Calculated properties

rhombohedral Cs4MnF6 [R-3c, no. 167] was studied in r2SCAN+U, where its average Bader charge of Cs equals 0.90 e, its average Bader charge of Mn equals 1.62 e and its average Bader charge of F equals -0.87 e.
Within DFT-r2SCAN, trigonal AgPtAuF6 [P-31c, no. 163] is found to have an average Bader charge of Ag of 0.84 e, an average Bader charge of Pt of 1.96 e, an average Bader charge of Au of 0.82 e and an average Bader charge of F of -0.60 e.
Within DFT-r2SCAN, tetragonal La2AgZn7 [P-4m2, no. 115] is found to have an average Bader charge of La of 1.51 e, an average Bader charge of Ag of -0.60 e and an average Bader charge of Zn of -0.35 e.
orthorhombic Y2Rh3Ge5 [Ibam, no. 72] was studied in DFT-r2SCAN, where its average Bader charge of Y equals 1.75 e, its average Bader charge of Rh equals -0.90 e and its average Bader charge of Ge equals -0.16 e.
trigonal KAgThCl6 [P-31c, no. 163] was studied in r2SCAN+rVV10, where its average Bader charge of K equals 0.87 e, its average Bader charge of Ag equals 0.63 e, its average Bader charge of Th equals 2.63 e and its average Bader charge of Cl equals -0.69 e.
trigonal AgAl2 [P-3m1, no. 164] was studied in DFT-r2SCAN, where its average Bader charge of Ag equals -0.84 e and its average Bader charge of Al equals 0.42 e.
Within DFT-r2SCAN, tetragonal La5Zn2Sb [I4/mcm, no. 140] is found to have an average Bader charge of La of 0.96 e, an average Bader charge of Zn of -1.48 e and an average Bader charge of Sb of -1.83 e.
orthorhombic LaPtAu [Imm2, no. 44] was studied in DFT-r2SCAN, where its average Bader charge of La equals 1.67 e, its average Bader charge of Pt equals -0.97 e and its average Bader charge of Au equals -0.70 e.
Within DFT-r2SCAN, cubic Mg3AgAu [Pm-3m, no. 221] is found to have an average Bader charge of Mg of 1.44 e, an average Bader charge of Ag of -1.72 e and an average Bader charge of Au of -2.59 e.
rock-salt TlBr was studied in r2SCAN+rVV10, where its average Bader charge of Tl equals 0.67 e and its average Bader charge of Br equals -0.67 e.
Within DFT-r2SCAN, tetragonal Zr4NbAl3 [I4/mcm, no. 140] is found to have an average Bader charge of Zr of 0.93 e, an average Bader charge of Nb of -0.16 e and an average Bader charge of Al of -1.19 e.
orthorhombic CrAsS [Pca21, no. 29] was studied in DFT-r2SCAN, where its average Bader charge of Cr equals 1.19 e, its average Bader charge of As equals -0.31 e and its average Bader charge of S equals -0.88 e.
Within DFT-r2SCAN, tetragonal CaIr2As2 [P4/nmm, no. 129] is found to have an average Bader charge of Ca of 1.43 e, an average Bader charge of Ir of -0.70 e and an average Bader charge of As of -0.01 e.
Within DFT-r2SCAN, orthorhombic Ba3Zn2Ga3 [Cmcm, no. 63] is found to have an average Bader charge of Ba of 1.12 e, an average Bader charge of Zn of -0.49 e and an average Bader charge of Ga of -0.79 e.
tetragonal Mg4Sn5 [I4/mmm, no. 139] was studied in DFT-r2SCAN, where its average Bader charge of Mg equals 1.39 e and its average Bader charge of Sn equals -1.11 e.
Within r2SCAN+rVV10, orthorhombic Tl2U2Se5 [Cmce, no. 64] is found to have an average Bader charge of Tl of 0.58 e, an average Bader charge of U of 1.92 e and an average Bader charge of Se of -1.00 e.